Computed values

Zn₂CdS₂Te (11-20) [P3m1], 10.2-Å-thick slab
functional: HSE06
calculated energy gap: 2.21 eV

TlAg₂AsS₄ (100) [I222], 10.0-Å-thick slab
functional: r2SCAN
average nearest-neighbor distance ⟨dNN⟩: 2.415 angstrom
film thickness measured between the outermost atomic centers: 9.284 angstrom
minimum interatomic distance: 2.159 angstrom